Simulation summary

## pristine Cu(111) against a methylated amorphous SiO2 model of SiOCH bearing 2.8 Si-CH3 and 1.4 OH groups per nm², initial uptake of TaCl5 with no inhibitor, precursor at 10 Pa
transition-state theory on r2SCAN+rVV10 (no better than guessing on published processes) results
remark: this method missed its lab check on sticking probabilities; first steps on ideal surfaces, not a film's selectivity; one patch of a glass that a learned potential made; the limits are for a further step that takes 1 s or no time; the slab may have a lower form; this approach missed its lab check on selectivity
minimum log10 ratio of the uptake rate on Cu(111) to that on SiOCH at 400 °C: -0.2
minimum log10 ratio of the uptake rate on Cu(111) to that on SiOCH at 550 °C: -2.3
upper estimate of log10 of the uptake rate on Cu(111) relative to SiOCH at 400 °C: 2.0
upper estimate of log10 of the uptake rate on Cu(111) relative to SiOCH at 550 °C: 2.5